Computed values

When rhombohedral BaPb2C2O6F2 in #166 is calculated with PBEsol (remark: doubtful: it includes the strain energy of another functional's geometry), the enthalpy of formation is -2.1 eV/atom. When orthorhombic PtNi5Al6 in #65 is calculated with r2SCAN, the enthalpy of formation is -0.7 eV/atom. We ran mBEEF on tetragonal RuPt4Pd3 in #139 (remark: doubtful: it includes the strain energy of another functional's geometry) and found that its enthalpy of formation is 0.0 eV/atom. When trigonal BaSrMgH6 in #156 is calculated with r2SCAN, the enthalpy of formation is -0.5 eV/atom.